ZnTe, (10-10) film, about 11 Å thick, with Se for the outermost Te by WC → electron affinity 3.90 eV
AlInCdO4 [R3m] by MACE-MPA-0 (machine-learned potential) → shear modulus (Hill average) 42.10 GPa, Young's modulus (Hill average) 115.1 GPa, elastic constant C11 198.5 GPa, elastic constant C12 103.5 GPa, elastic constant C13 107.9 GPa, elastic constant C33 273.1 GPa
InSc3N4 [Pmmm], point defect Li_i^{0}, 32-atom cell by r²SCAN → calculated widest gap near the Fermi level 1.239 eV, calculated gap between filled and empty levels 0.000 eV
hexagonal lanthanum chloride [P63/m] by r²SCAN → volume 26.8 Å³/atom